First-principles data

Calculations on the EuCrO4(110) surface in #141 (10.3 Å film) with HISS yield a magnetic moment of 1.2 μB per atom. Calculations on the V2Pd(100) surface in #129 (7.4 Å film) with PBEsol yield a magnetic moment of 0.2 μB per atom. Calculations on the Ti5NbCo4(110) surface in #123 (8.3 Å film) with BEEF-vdW yield a magnetic moment of 0.1 μB per atom. Calculations on In2MnZr2S6 in #12 with HISS (remark: not the ground state) yield a magnetic moment of 0.5 μB per atom. Calculations on Na2Fe2OSe2 in #139 with r²SCAN yield a magnetic moment of 1.1 μB per atom. Calculations on VFe2Zn3 in #123 with PBEsol yield a magnetic moment of 0.8 μB per atom. Calculations on the W2Co3Pt4(100) surface in #12 (12.1 Å film) with r²SCAN yield a magnetic moment of 0.4 μB per atom. With PBEsol, we obtain for the Fe4Pt4Ni(100) surface in #139 (8.1 Å film) a magnetic moment of 1.6 μB per atom. With r²SCAN, we obtain for Co5Ni7B4 in P1 a magnetic moment of 0.6 μB per atom. With r²SCAN, we obtain for FeCo4Al5 in #123 a magnetic moment of 0.0 μB per atom. With HSE06, we obtain for PrMnSi in #129 a magnetic moment of 1.5 μB per atom. With HSE06, we obtain for a (100) film of CaVO3 (about 8 Å thick, with Se for the outermost O) a magnetic moment of 0.2 μB per atom.